Simulation summary

Crystal & Symmetry & Method & Shortest Ag–Ag bond length [Å] & Nearest-neighbour bond length d(Ag–In) [Å] \\
\hline
AgIn & P2_1/m, monoclinic & r2SCAN & 2.85 & 2.87 \\